Computed values

We ran MS2 on Ba2BiInS5 [Cmc2_1, no. 36] and found that its E_form is -1.38 eV per atom.